Computed values

r2SCAN predicts that V6AlZn (Pm-3) has a formation enthalpy of -0.07 eV atom⁻¹.
PBEsol gives Zn2AuLaGe (Imm2, No. 44) a formation enthalpy of -0.57 eV atom⁻¹.